Calculated properties

FeBi2Se4 [R-3m], sheet, 1 layer
functional: rev-vdW-DF2
average DOS within approximately ±0.2 eV of the Fermi level: 0.525 states/eV per atom
spin polarization near the Fermi level: -96.35 %
maximum site-projected spin moment: 3.275 Bohr magnetons

trigonal AlGa5N6 [P3m1], substitutional phosphorus impurity at the nitrogen site (PN) (site 1 of 6), substitution level 1/24
functional: HSE06@PBE
computed largest eigenvalue gap in the neighborhood of the Fermi level: 2.435 eV
computed highest occupied to lowest unoccupied eigenvalue gap: 2.435 eV